- amorphous indium gallium zinc oxide with an atomic ratio of In:Ga:Zn = 2:1:2, defect-free: r2SCAN ΔSCF (remark: such values missed their lab check; a learned potential made the glass) change in the mean binding-energy difference O 1s less In 3d (relative to crystalline In2O3, highest of 4 quenched samples) 0.12 eV, 1 × standard deviation of the change in the average binding-energy difference, O 1s minus In 3d, over 4 melt-quenched models 0.05 eV, change in the mean binding-energy difference O 1s less Zn 2p (relative to crystalline ZnO, mean over 4 quenched samples) -0.42 eV, change in the mean binding-energy difference O 1s less Zn 2p (relative to crystalline ZnO, lowest of 4 quenched samples) -0.49 eV, change in the mean binding-energy difference O 1s less Zn 2p (relative to crystalline ZnO, highest of 4 quenched samples) -0.33 eV, 1 × standard deviation of the change in the average binding-energy difference, O 1s minus Zn 2p, over 4 melt-quenched models 0.07 eV
- amorphous InGaZnO4 with 6.9 OH per nm², Zn atom (in C2H5Zn; bonded to C, and to 2 O of the surface) of the adsorbed product of the step O-H* + ZnEt2 → O-ZnEt* + C2H6, coverage 0.86 per nm²: r2SCAN on r2SCAN+rVV10 geometries (remark: one small patch, and a learned potential made the glass; the surface is metastable, as it has a lower form; the product may have lower forms) net Bader charge of the zinc atom in the ground state 0.99 e, final-state partial charge on Zn from Bader analysis, including the charge of the core hole 1.54 e, adsorbate's uptake of Bader electrons in response to core ionisation (overstates the charge transfer) 0.23